DFT results

Compound  System  Theory  Remark  Result
OH-terminated amorphous HfO2 (6.7 OH nm⁻²)  reaction O-H* + WF6 → O-WF5* + HF, 1.19 nm² cell  HSE06-D3(BJ)//r2SCAN+rVV10  not checked against measurements; one patch of a glass that a learned potential made  adsorbed-product state energy with respect to the isolated reactants -1.88 eV; energy of the separated products relative to the separated reactants -1.20 eV; product desorption energy 0.67 eV
*CH3NC → *CH2NC + *H over Mo(111)  -  RPBE//rev-vdW-DF2  not checked against measurements  energy of reaction with all species adsorbed separately 0.06 eV
amorphous Si3N4 film surface with NH2 and NH site densities of 4.3 and 4.3 nm⁻², respectively  reaction N-H* + HfCp(NMe2)3 → N-Hf(C5H5)(NMe2)2* + HNMe2 (HfCp(NMe2)3 = (cyclopentadienyl)tris(dimethylamido)hafnium) at a full inhibitor layer of 1,2,4-triazole (bound by triazole + NH2* → C2H2N3* + NH3; 3.4 per nm²), 1.16 nm² cell  r2SCAN+rVV10  not checked against measurements; its edge-sharing tetrahedra may be unusually reactive; one patch of a glass that a learned potential made; the separated products may be too high; the slab has a lower form  energy of the separated products relative to the separated reactants -0.24 eV
Re(0001) with 1.0×10¹⁴ cm⁻² Cl adsorbed on the terrace  etch step *ReCl3 + *Cl → ReCl4(g) (the Re is an adatom, and takes Cl from the terrace), 1.05 nm² cell  r2SCAN+rVV10  not checked against measurements  reaction energy to the adsorbed products, before desorption 0.59 eV